DFT results

Crystal & Case & Method & Remark & ΔE$_{B}$(Si 2p) referenced to the mean E$_{B}$ inside the Si without the defect [eV] \\
\hline
nitrided SiO2 on Si(001) & Si atom (bonded to 3 O at 1.61 to 1.62 Å and 1 S at 2.10 Å; bonded to the added S; 1.7 Å into the amorphous SiO2 from the interface) at an N dangling bond (backed by two Si) with S in place of the N (charge 0; 2.1 Å into the amorphous SiO2 from the interface) in a stack & HSE06 ΔSCF & atoms' shifts narrowly missed their lab check; one small model of the interface; the frozen core made Si's shifts 12% too large in test molecules; includes this model's interface dipole & 3.44 \\